Simulation summary

zircon GdVO4, Ag-for-vanadium substitution, 1 out of 6 by PBEsol (remark: doubtful) → calculated maximum bandgap in the neighbourhood of the Fermi energy 0.934 eV
MgY2ZrO6 (P21/c), neutral O monovacancy (site 3 of 3), supercell of 40 atoms by HSE06 → calculated maximum bandgap in the neighbourhood of the Fermi energy 3.749 eV, calculated electronic gap between occupied and empty levels 2.179 eV